At the r²SCAN with HSE06 band edges level, a native F interstitial in rhombohedral ordered Sr0.5Ca0.5F2 [R-3m] (growth conditions giving the lowest defect formation energy) shows a formation energy in the +1 charge state with the Fermi level at the valence band maximum of 0.63 eV.

At the r²SCAN+rVV10 level, the 197Au Mössbauer spectrum of cubic Sm3Au3Sb4 [I-43d] shows an Au quadrupole splitting of 0.03 mm/s, an electric field gradient Vzz at Au of 0.24 ×10²¹ V/m² and an EFG asymmetry (Au) of 0.00.

At the r²SCAN with HSE06 band edges level, a vanadium substitutional on In in wurtzite indium(III) nitride [P63mc] (remark: further charges may be stable; Its formation energy is below zero at every Fermi level, so either the crystal takes up this defect in bulk, or a competing phase that would limit it isn't listed) shows a transition level ε(0/1+) measured from the VBM of 0.67 eV and a transition level ε(0/1+) measured down from the CBM of 0.00 eV.

At the r²SCAN+SOC level, orthorhombic Sr2ZnHfS5 [Cmc21] shows an undoped Seebeck coefficient α at 600 K (scattering rate ∝ DOS) of -826 μV K⁻¹.

At the r²SCAN+SOC level, tetragonal TiV4Mn5 [P4/mmm] shows a mL(Ti) with spins along the a direction of -0.014 μ_B.

According to DFT-r2SCAN, orthorhombic Ti3NiPt2GaAl2 [Amm2] has an EFG asymmetry (Ni) of 0.25, an electric field gradient Vzz at Pt of 25.7 ×10²¹ V/m² and an EFG asymmetry (Pt) of 0.25.

According to DFT-r2SCAN, orthorhombic Ca2LaAg [Cmcm] has a DOS at the Fermi level of 0.95 per eV per atom and a Sommerfeld parameter γ from the bare DOS at EF of 8.92 mJ/(mol K²).

At the r²SCAN+SOC level, EuIF [P4/nmm] shows a MCA constant of 0.37 MJ/m³ and an E_MAE of 0.18 meV per magnetic atom.

According to r²SCAN+rVV10, triclinic HgIn2Te3Se [P1] has an electric field gradient Vzz at Hg of 3.89 ×10²¹ V/m², an EFG asymmetry (Hg) of 0.25, a Hg quadrupolar coupling constant CQ (absolute value) of 36.4 MHz and a highest Hg NQR frequency of 18.4 MHz.

According to DFT-r2SCAN, triclinic FeAl2Se3S [P1] has an rms vibrational amplitude of iron along a single axis at T = 298 K of 0.113 Å, an rms vibrational amplitude of aluminum along a single axis at T = 298 K of 0.102 Å, an rms vibrational amplitude of selenium along a single axis at T = 298 K of 0.104 Å and an rms vibrational amplitude of sulfur along a single axis at T = 298 K of 0.105 Å.

According to r²SCAN+SOC, monoclinic KSrMnBr5 [C2/c] has an orbital moment per Mn atom for M ∥ [1 0 0.34] of 0.014 μ_B and a Mn orbital moment for magnetization along the b axis of 0.012 μ_B.

At the r²SCAN+SOC level, monoclinic FeCuSb [C2/m] shows an orbital moment per Fe atom for M ∥ [1 0 −0.31] of 0.090 μ_B, an orbital moment per Sb atom for M ∥ [1 0 −0.31] of 0.003 μ_B, a Fe orbital moment for magnetization along the b axis of 0.083 μ_B and a Sb orbital moment for magnetization along the b axis of 0.001 μ_B.

At the r²SCAN with HSE06 band edges level, a Mg antisite on the Zn site in trigonal MgZn2N2 [P-3m1] (in equilibrium with the host's decomposition products) shows an E_form (EF at midgap) of 0.28 eV.

At the DFT-HSE06 level, a vacant Ga site in tetragonal Zr2Pt2GaBi [I-42d] shows a transition level ε(0/1+) measured from the VBM of 0.35 eV, a transition level ε(0/1+) measured down from the CBM of 0.90 eV, a transition level ε(1−/0) measured from the VBM of 0.73 eV, a transition level ε(1−/0) measured down from the CBM of 0.52 eV, a transition level ε(2−/1−) measured from the VBM of 0.75 eV and a transition level ε(2−/1−) measured down from the CBM of 0.49 eV.

At the DFT-HSE06 level, rhombohedral Rb3Ce3TiS8 [R-3m] shows a calculated direct gap Eg^dir of 2.06 eV.

At the DFT-r2SCAN level, CaIrIn4 [Pmma] shows an electric field gradient Vzz at Ir of -1.21 ×10²¹ V/m² and an EFG asymmetry (Ir) of 0.43.